Q: What does r2SCAN give for Co<sub>Ga</sub> (q = 0) (site 2 of 3) in Y<sub>4</sub>CoGa<sub>3</sub> (space group Pmm2) (32-atom supercell)?
A: The maximum atomic displacement in the host lattice is 0.175 Å.

Task: estimate the r2SCAN result for P<sub>i</sub> (q = 0) in In<sub>2</sub>GaP<sub>3</sub> (space group P2<sub>1</sub>) (24-atom supercell).
Answer: maximum atomic displacement in the host lattice 0.748 Å

Task: estimate the r2SCAN result for Sb<sub>i</sub> (q = 0) in MgLa<sub>2</sub>Ni<sub>3</sub>Sb<sub>4</sub> (space group P-4m2) (30-atom supercell).
Answer: maximum atomic displacement in the host lattice 1.982 Å

Q: What does r2SCAN give for a neutral He interstitial in HfTi2N4 (space group Cmcm) (42-atom cell)?
A: The maximum atomic displacement in the host lattice is 0.117 Å.